Computed values

SrAl2S4 in I422, +0.8% biaxial strain in the (110) plane | r²SCAN | ε$_s$: 9
tetragonal Zn$_2$Cd$_3$Te$_5$ in I$\bar{4}$m2 | r²SCAN (remark: doubtful) | ε$_s$: 11
trigonal CaAl$_2$Ge$_2$O$_8$ in P$\bar{3}$ | r²SCAN | ε$_s$: 7
orthorhombic Cs$_2$Pd$_2$PtSe$_4$ in Fmmm, -1.5% biaxial strain parallel to (010) | GGA-PBEsol (remark: doubtful) | ε$_s$: 10
orthorhombic InGa$_2$P$_3$ in Cmc2$_1$, +2.4% biaxial strain parallel to (100) | GGA-PBEsol (remark: doubtful) | ε$_s$: 14
tetragonal CsLiZnSe$_2$ in I$\bar{4}$m2, at the lattice parameters of CsLiZnS$_2$ | GGA-PBEsol | ε$_s$: 9
triclinic Mg$_4$Cd$_2$TeSe$_5$ in P1 | r²SCAN | ε$_s$: 8
monoclinic Sr$_2$TaNbF$_{14}$ in Pm | GGA-PBEsol | ε$_s$: 10